Calculated properties

Cr$_{2}$N$_{5}$Zr$_{3}$(100) slab (space group C2/m), 4.4-Å-thick slab / PET-OMat-S (machine-learned potential) / surface energy γ: 1.69 J m⁻²